* Ru substituted for Al at the (211) twin boundary of the θ phase CuAl$_2$, 1.36 solute atoms per nm²: PBEsol (remark: not checked against measurements; may include another fault beside the boundary) segregation energy from the same sort of site in bulk CuAl$_2$ (negative if bound) at the most stable site -1.03 eV